Simulation summary

* orthorhombic Zn2Cd2SSeTe2 [Fmm2, orthorhombic]: r2SCAN+D3(BJ) (remark: doubtful: it includes the strain energy of another functional's geometry) energy of mixing from Cd4SSeTe2 and Zn4SSeTe2 in the I-42m structure 13.30 meV/atom